Simulation summary

Formula & Case & Functional & Remark & Stable charge state at the VBM of amorphous Si3N4 [e] & Thermodynamically stable charge state for E_F at the a-Si3N4 CBM [e] \\
\hline
a Si dangling bond (backed by three N) with added O near the interface of SiO2 on Si3N4 & 2.0 Å into the amorphous Si3N4 from interface 1 & r²SCAN & one site in one model; shallow levels aren't counted; a lower structure may be missing; the defect moves or rebonds away from this site & 0.00 & -1 \\